PBEsol predicts that YGaAl2N4 (P-42m) (+0.5% uniaxial strain along [001]) has a volume of 12.4 Å³/atom.